zinc-blende SiGe in F-43m, (110) surface, 5.9 Å film, hydrogen-capped by WC -> E_vac − E_CBM 3.1 eV
Bi2STe2, free-standing 2D crystal by PBE -> E_vac − E_CBM 4.8 eV
rhombohedral CrCl3 in R-3, sheet, 2 layers by optB88-vdW -> E_vac − E_CBM 5.1 eV
N2ScY in P4/mmm, (110) surface, 4.7 Å thin film by PBE -> E_vac − E_CBM 2.4 eV
bismuth telluride iodide in P63mc, free-standing 2D crystal, 4L by PBE0@PBE (remark: doubtful) -> E_vac − E_CBM 3.5 eV
Ca2Ge2Se3Te3 in Cm, (010) surface, 4.8 Å thin film by PBEsol -> E_vac − E_CBM 3.7 eV
CdMgS5Zn3 in R3m, (11-20) surface, 7.7 Å thin film by WC -> E_vac − E_CBM 3.4 eV
ordered Mg0.5Cd0.5Se in P3m1, (11-20) surface, 4.3 Å thin film by PBEsol -> E_vac − E_CBM 3.6 eV
zincblende Sn0.5Ge0.5, (110) surface, H-capped slab of thickness 8.6 Å by PBE -> E_vac − E_CBM 4.0 eV
WZ aluminum arsenide, (10-10) surface, 17.4 Å thin film by HSE06@PBE -> E_vac − E_CBM 3.5 eV; vs experimental value: AlAs (zincblende, F-43m): electron affinity = 3.5 eV (298 K)
PtSiZr in F-43m, (110) surface, 10.8 Å thin film by PBE -> E_vac − E_CBM 3.7 eV
ordered GeS0.4Te0.6 in Cm, (010) surface, 6.0 Å thin film by PBEsol -> E_vac − E_CBM 4.3 eV